r2SCAN+rVV10 run on unsupported (011) nanosheet comprising 8 cationic layers of orthorhombic Pca21-Hf0.5Zr0.5O2, c as the polar axis, Hf layers alternating with Zr layers, 37 Å² surface cell with 4 H2O added to each side and 1 H⁺ removed from the positive side and placed on the negative side (remark: not checked against measurements) finished: deviation of the cation interplanar spacing d_1,2 from its bulk value (planes indexed from the surface with positive polarization charge) = 0.7 %, deviation of the cation interplanar spacing d_2,3 from its bulk value (planes indexed from the surface with positive polarization charge) = -1.3 %, deviation of the cation interplanar spacing d_3,4 from its bulk value (planes indexed from the surface with positive polarization charge) = 0.0 %, deviation of the cation interplanar spacing d_4,5 from its bulk value (planes indexed from the surface with positive polarization charge) = -0.3 %, deviation of the cation interplanar spacing d_5,6 from its bulk value (planes indexed from the surface with positive polarization charge) = -0.2 %, deviation of the cation interplanar spacing d_6,7 from its bulk value (planes indexed from the surface with positive polarization charge) = 0.9 %